{"compound": "PbLaSn2O6", "space_group": "R32, rhombohedral", "method": "DFT (LDA)", "V/N [Å³ per atom]": 13.7}
{"compound": "MgPb2Se2Te", "space_group": "Imm2, orthorhombic", "system": "(010) biaxial strain, ε = +1.5%", "method": "PW91", "V/N [Å³ per atom]": 30.2}